At the GGA-PBEsol level, Au5Cu(110) surface (space group P4/mmm, no. 123) (8.1 Å film) shows a surface energy of 1.29 J/m².
According to HSE06 hybrid DFT, PuOsB4(010) surface (space group Cmmm, no. 65) (14.1 Å film) (remark: not the ground state; doubtful: it includes the strain energy of another functional's geometry) has a surface energy of 2.75 J/m².